First-principles data

With MACE-MPA-0 (machine-learned potential), we obtain for In5Ga3P4Sb4 (Pm) a heat of formation of -0.2 eV atom⁻¹.

With DFT-PBEsol, we obtain for a neutral tellurium antisite on the copper site (Te_{Cu}) in a sheet of CuTe (calculated in a cell of 32 atoms) a vacuum work function of 4.6 eV.

With SCC-DFTB (tight binding), we obtain for the (0001) surface of 4H-Ag (P63/mmc) (4.7 Å film) an average DOS within approximately ±0.2 eV of the Fermi level of 0.354 states/eV per atom.

With PET-MAD-S 1.6 (machine-learned potential), we obtain for TiNbAlC (P63mc) a G_Hill of 117.5 GPa, a Young's modulus (Voigt–Reuss–Hill average) of 281.3 GPa, a stiffness matrix element C11 of 309.5 GPa, a stiffness matrix element C12 of 66.96 GPa, a stiffness matrix element C13 of 97.79 GPa and a stiffness matrix element C33 of 251.4 GPa.

Calculations on the (001) facet of B20 RhGe (P213) (9.7 Å thick film) with DFT-PBEsol yield an average DOS within approximately ±0.2 eV of the Fermi level of 0.532 states/eV per atom.

Calculations on a two-dimensional crystal of Hf2ZrTiS8 (P2/m) (layer count 1) with vdW-DF-C09 yield an ionization potential (IP) of 6.2 eV.

Calculations on a substitutional phosphorus impurity at the carbon site (P_{C}) in Si3C (P3m1) (substituted fraction x = 1/9) with GFN1-xTB (tight binding) yield an average DOS within approximately ±0.4 eV of the Fermi level of 0.207 states/eV per atom.

With revTPSS, we obtain for a neutral nitrogen self-interstitial (N_{i}) in Ti5SiN8 (I-4) (calculated in a cell of 28 atoms) (remark: doubtful) a total spin magnetic moment of the cell of 1 μ_B.

With DFT-PBE, we obtain for Sc2AlInN4 (Cm) a relative permittivity εr (electronic contribution, averaged over directions) of 8.778 and a directionally averaged long-wavelength refractive index of 2.963.

With DFT-PBE, we obtain for the (101) surface of RhPb2 (I4/mcm) (8.9 Å film) an average nearest-neighbor distance of 2.808 Å, a geometric slab thickness excluding atomic radii of 7.325 Å and a shortest interatomic distance d_min of 2.716 Å.

Calculations on TaTi3Ge2Si6 (C2) with DFT-PBE yield an average volume per atom of 15 A^3/atom.

Calculations on GaIn2P2As (Cm) with DFT-PBEsol yield an average volume per atom of 24 A^3/atom.

Experimentally, Ag2S (P21/c) has an electron affinity of 3.66 eV. With DFT-PBEsol, we obtain for the (100) facet of Ag2S (Cmcm) (4.6 Å thick film) an E_vac − E_CBM of 3.5 eV.

Calculations on the (100) facet of MnP-type PdSi (Pnma) (13.9 Å thick film) with WC yield a vacuum work function of 4.9 eV.

With HSE06@PBE, we obtain for a two-dimensional crystal of MoSeTe (Pmma) (2 monolayers) an ionization potential (IP) of 5.0 eV.

With DFT (r2SCAN), we obtain for a substitutional lead impurity at the indium site (Pb_{In}) in InAlPSb (P3m1) (substituted fraction x = 1/9) a unit-cell edge length a of 4.215 Å, a c-axis length of 7.137 Å, a mean distance between the dopant and its 4 nearest neighbours of 2.824 Å and a ΔV/V (per-atom volumes) of 0.718 %.

With DFT (LDA), we obtain for a two-dimensional crystal of GeS an E_vac − E_CBM of 3.5 eV.

With revPBE, we obtain for a substitutional phosphorus impurity (P_{Ge}) in diamond-cubic Ge (substituted fraction x = 1/32) an average DOS within approximately ±0.4 eV of the Fermi level of 0.132 states/eV per atom.

Calculations on the (100) facet of PbSbO2Br (I4mm) (3.9 Å thick film) with DFT-PBE yield an E_vac − E_CBM of 3.1 eV.

With r2SCAN+D3(BJ), we obtain for a (110) thin film of CdO (approximately 8 Å thick) a vacuum work function of 4.8 eV.

With SevenNet-l3i5 (machine-learned potential), we obtain for the (110) facet of PdIn (Pm-3m) (9.2 Å thick film) a γ_surf of 0.5 J/m^2.

As measured, bulk C (diamond, Fd-3m) has a band gap of 5.4 eV (0 K). Calculations on the (110) facet of C (Fd-3m) (7.5 Å film with H-terminated surfaces) with HSE06@PBE yield a calculated band gap of 2.9 eV.

Calculations on Ag6AsPO8 (P23) with DFT-PBEsol yield an excess enthalpy over a mechanical mixture of P-43n Ag3PO4 and P-43n Ag3AsO4 of 2.556 meV per atom.

With PW91, we obtain for zincblende SiGe an average volume per atom of 22 A^3/atom.